Calculations on the reaction SiHCl3(g) → SiCl3* + H* (dissociative adsorption) at the two atoms of one dimer (bare Ge and bare Ge) on otherwise Cl-covered Ge(001)-2×1 (2.56 nm² cell) with r2SCAN+rVV10 yield a TS distance between the Si and Ge atoms that become bonded of 2.88 Å, a TS distance between the H and Ge atoms that become bonded of 1.69 Å, a R(Si-H) in the transition-state geometry, bond broken of 1.73 Å and a lower bound on ν<sub>imag</sub> at the transition state of 146 cm⁻¹.